| Formula | Space group | System | Theory | Remark | Result |
|---|---|---|---|---|---|
| bare, unpassivated (001) surface of the monoclinic polymorph of HfO₂ | - | O atom (bonded to O and 2 Hf of the surface) of adsorbed atomic O, adsorbate coverage of 0.95 per nm² | r2SCAN on r2SCAN+rVV10 geometries | the surface is metastable, as it has a lower form | Bader charge of O (ground state) -0.68 e |
| wurtzite GaN | - | defect pair of a Mg substitutional on Ga and a Ca substitutional on Ga, charge 0, spin 1, about C1 symmetry, nucleus: N with 3 Ga at 1.95 to 1.99 Å and 1 Ca at 2.27 Å, 3.85 Å from the atom with the most spin | r2SCAN on HSE06 geometries | in a test radical the isotropic part was over 25% off the all-electron value | isotropic ¹⁴N hyperfine coupling a 17.8 MHz; axial ¹⁴N hyperfine coupling b (A∥ = a + 2b) 13.0 MHz |
| α-cristobalite SiO2(101) with 4.9 single silanols per nm² | - | band of the C-H stretch of CH3 bonded to N (one mode per cell) at the reacting site after the step Hf-O-H* + SiH(NMe2)3 → Hf-O-SiH(NMe2)2* + HNMe2 (earlier: HfCl4 binds at O-H and loses Cl as HCl, then H2O replaces the grafted group's Cl with OH, releasing HCl (three times)), 1.6 nm² cell | GGA-PBEsol | not checked against measurements; the product may have lower forms; rough, from few k-points | infrared intensity (per cell, summed over both in-plane directions) 77 km/mol |
| cubic diamond (C) | - | defect pair of a S substitutional and a S substitutional, charge 0, atom: S with 1 S at 1.63 Å and 3 C at 1.72 Å, part of the defect | r2SCAN ΔSCF | such values missed their lab check, which had only other elements; one k-point can split like atoms by about 0.3 eV | core-level S 2p binding-energy shift (relative to S on C's site at charge +2) -5.23 eV; initial-state part of the S 2p shift (relative to S on C's site at charge +2) -5.07 eV; final-state (screening) part of the S 2p shift (relative to S on C's site at charge +2) -0.16 eV |
| gaseous ZrCp(NMe2) | - | name: (cyclopentadienyl)(dimethylamido)zirconium | binary-encounter-Bethe (BEB) theory on G0W0 levels//ωB97X-D3(BJ) | not checked against measurements | peak total electron-impact ionization cross section 28.1 Å²; electron energy at the peak of the ionization cross section 67 eV |
| amorphous In-Ga-Zn oxide (In:Ga:Zn = 2:1:2) | - | Zn atom (neighbours O at 1.98, 1.99, 2.06 and 2.08 Å; nearest metal Zn at 2.82 Å; 4.18 Å from the defect) at an O vacancy with one H 3.8 Å away (charge 0; as H on metal; the missing O was bonded to 2 In and 1 Zn; the metals nearest to the vacant site are Zn at 1.6 Å, Ga at 1.8 Å, Zn at 2.2 Å, Zn at 3.1 Å and In at 3.1 Å) | LAK on r2SCAN geometries | a learned potential made the glass; this form is never the stable one in HSE06 | net s spin on the atom (in its PAW sphere) 0.005 electrons; net p spin on the atom (in its PAW sphere) 0.003 electrons; net d spin on the atom (in its PAW sphere) 0.001 electrons |
| MgZnO₂ | Pmc2₁, #26 | Re substitutional on Zn, alloy with ordered site occupancies | HSE | - | lowest stable charge 0.00 e |
| [WOF(OH)₃]⁻ in aqueous solution | - | distorted trigonal bipyramidal, doublet | ωB97M-V/SMD//B3LYP-D4 with no outer waters | - | HOMO energy -7.411 eV; LUMO energy (may be a diffuse state) 0.856 eV; continuum solvation energy -287.2 kJ/mol; dipole moment (about the center of mass) 6.27 D |
| zinc-blende GaAs | - | defect pair of a Si substitutional on Ga and a C substitutional on As, charge 0, atom: Ga with 1 C at 2.10 Å and 3 As at 2.50 to 2.53 Å, 2.1 Å from the defect | r²SCAN | - | Bader charge of Ga (ground state) 0.81 e; change in the Bader charge of Ga (from the perfect crystal) 0.14 e |
| O vacancy near the amorphous La₂O₃/amorphous HfO₂ interface | - | 0.5 Å into the amorphous HfO2 from interface 1, total charge 0, reaction: the O vacancy + H2 → 2 H on its cations | HISS | one path at one site in one model; may include a change elsewhere in the stack; a lower spin state wasn't relaxed; not checked against measurements | energy of the transition state relative to the neutral site alone and H2 in the gas 1.84 eV |
| hexagonal WS₂ (2H, P63/mmc) with 6.25% Sb occupancy of the S site (2.3×10²¹ Sb atoms/cm³) | - | layered bulk, periodic dopants (q = 0), undoped r2SCAN+rVV10 cell, w/o SOC | HSE06 on r2SCAN+rVV10 geometries | not checked against measurements; its carriers are neither clearly free nor bound | shift of the valence band edge on doping (aligned at the host's cores) 0.247 eV; spectral weight kept by the valence band edge 93 %; share of the valence band edge on Sb 4.8 %; shift of the conduction band edge on doping (aligned at the host's cores) 0.003 eV; spectral weight kept by the conduction band edge 92 %; share of the conduction band edge on Sb 4.1 % |
| GaP | F-43m | recoiling Ga atom, bonded to 4 P, 144-atom cell at 0 K, kicked along [1 1 0.17], 28° from pointing at a bonded neighbour, on a line that passes 0.5 Å from the Ga atom 3.8 Å ahead | r2SCAN molecular dynamics | - | greatest kinetic energy of any other atom (after a recoil of 6.91 eV) 2.2 eV; greatest kinetic energy of any other atom (after a recoil of 8.29 eV) 2.7 eV; greatest kinetic energy of any other atom (after a recoil of 9.95 eV) 3.2 eV; greatest kinetic energy of any other atom (after a recoil of 11.9 eV) 3.8 eV; greatest kinetic energy of any other atom (after a recoil of 14.3 eV) 4.6 eV; greatest kinetic energy of any other atom (after a recoil of 17.2 eV) 5.5 eV |
| 4H-SiC | - | defect pair of the H interstitial and a Be substitutional on Si, 4H polytype, charge 0, spin 1/2, on the quasi-cubic site of Si, about C1 symmetry, nucleus: Si with 4 C at 1.87 to 1.92 Å, 1.87 Å from the atom with the most spin | DD-PBE0 on HSE06 geometries | the isotropic part lacks core polarization | isotropic ²⁹Si hyperfine coupling a 19.2 MHz; axial ²⁹Si hyperfine coupling b (A∥ = a + 2b) -1.44 MHz |
| Al(dmap)(CH3)2 adsorbed on Al/Cu-terminated η2-CuAl(001) (axes b < c < a) | - | dmap: 1-dimethylamino-2-propoxide | detailed balance with unit sticking on rev-vdW-DF2 | this method missed its lab check on binding energies | log10 of the desorption rate constant in s⁻¹ (200 °C) -0.1; log10 of the desorption rate constant in s⁻¹ (300 °C) 3.2; log10 of the desorption rate constant in s⁻¹ (400 °C) 5.6 |
| unpassivated (110) face of rutile-structured TiO₂ | - | ordered monolayer of the phosphonic acid C2H7O3P (R-PO(OH)2 → RPO3H* + H*, R = ethyl, H* on a surface anion), 1-molecule cell, 2.61 molecules/nm² | rev-vdW-DF2 | not checked against measurements; sensitive to the slab's thickness | reaction energy per molecule (from the uncoated surface and the gas, negative if favourable) -2.66 eV; reaction energy per area (from the uncoated surface and the gas, negative if favourable) -7.0 eV/nm² |
| (111) surface of platinum with 25% of its fcc hollows occupied by oxygen in a 2×2 superstructure | - | N atom (in C5H4N; bonded to 2 C, and to Pt of the surface) of reacted pyridine (split into C5H4N (on O and Pt) and H (on Pt)), adsorbate coverage of 0.94 per nm² | r2SCAN on r2SCAN+rVV10 geometries | other products may be lower | Bader charge of N (ground state) -1.22 e; Bader charge of N (with the core hole, counting its charge) -1.17 e; adsorbate's gain of Bader electrons with the core hole (which overstates the charge transfer) 0.63 |
| reaction N2H4* → 2 NH2* on Ru(10-15) precovered with 1.2 dmpd per nm² | - | 1.69 nm² cell, dmpd: 2,4-dimethylpentadienyl | harmonic transition-state theory on optB88-vdW//rev-vdW-DF2 | the same calculation in rev-vdW-DF2 missed its lab check on clean surfaces' barriers; any barrier to entering the layer is left out | log10 of the reaction probability per collision from the gas (300 °C, if the layer doesn't block it) 0.0 |
| near-surface C diffusion into the Al-terminated Al₃Ta(110) slab | - | from the most stable adsorbed state of C to its most stable absorbed state at depth ≤ 2.15 Å, at 1.4 atoms/nm² | r2SCAN+rVV10 on rescaled rev-vdW-DF2 geometries | not checked against measurements | overall barrier (without zero-point energy) 1.17 eV |
| the gas-phase dissociative ionization e⁻ + BMe2(SiMe3) → BMe(SiMe3)⁺ + CH3 + 2 e⁻ | - | - | ωB97M-V//ωB97X-D3(BJ) | not checked against measurements | thermochemical threshold energy at 0 K 10.13 eV |
| bare Rh(111) surface | - | ordered monolayer of the phosphonic acid C10H6F17O3P (R-PO(OH)2 → RPO3H* + ½ H2, R = 1H,1H,2H,2H-perfluorodecyl) | r2SCAN+rVV10 on rev-vdW-DF2 geometries | this kind of calculation missed its lab check | packing density with the lowest energy per molecule (out of 2.3, 2.68 and 3.22) 3.22 molecules/nm² |
| pristine (10-10) facet of β-phase Si₃N₄ | - | etch step COF2(g) → COF (on 1 N) + F (on 1 Si) (COF2 breaking its C-F bond), in-plane cell area of 1.32 nm² | transition-state theory on rev-vdW-DF2//r2SCAN+rVV10 | not checked against measurements; a higher saddle may lie on the way; a lower path may exist | log10 of the rate of crossing the barrier in s⁻¹ (from the gas at 1 Torr, per free site, 250 °C) 2.6; log10 of the rate of crossing the barrier in s⁻¹ (from the gas at 1 Torr, per free site, 600 °C) 2.2; log10 of the rate constant of crossing the barrier in s⁻¹ (from the adsorbed state, 25 °C) 2.5; log10 of the rate constant of crossing the barrier in s⁻¹ (from the adsorbed state, 250 °C) 6.9; log10 of the rate constant of crossing the barrier in s⁻¹ (from the adsorbed state, 600 °C) 9.2 |
| Si dangling bond (backed by three N) with P in place of the Si near the interface of SiO2 on Si3N4 (model 2) | - | 2.3 Å into the a-Si₃N₄ from interface 1 | HISS | one site in one model; the defect moves or rebonds away from this site; its depth differs with its charge; the same calculation in HSE06 missed its lab check | transition level above valence band of amorphous Si3N4 (0/-2) 3.77 eV |
| SiH₃CH₃* → SiH₂CH₃* + H* over Si-terminated NbSi₂(10-12) in the presence of 3.9 N(CH₃)₂ per nm² | - | A = 1.53 nm² | harmonic transition-state theory on r2SCAN+rVV10//rev-vdW-DF2 | the same calculation in rev-vdW-DF2 missed its lab check on clean surfaces' barriers; an adsorbed state may be short-lived; the layer rearranges into a higher form than its reference, and a lower one may exist | log10 of the forward rate constant in s⁻¹ (200 °C) 9.8; log10 of the forward rate constant in s⁻¹ (300 °C) 9.9; log10 of the forward rate constant in s⁻¹ (400 °C) 10.1 |
| H interstitial in amorphous Sn-Zn-O (Sn:Zn = 1:2) | - | mean of the values at the individual sites | HSE | a learned potential made the glass; not checked against measurements; only 6 of 18 sites gave a value; in r2SCAN it would probably ionise first at some sites | lowest single-hop barrier (charge -1, from H on metal to a hydroxyl) 0.86 eV |